DFT results

* Pb2CdSn2S5 (R-3m): HSE06 computed minimum direct band gap 0.660 eV
* Ti2CuAl (P3m1), neutral Ti vacancy (site 4 of 4), 32-atom cell: HSE06 mean density of states in a window of roughly ±0.4 eV centred on EF 0.546 states/eV per atom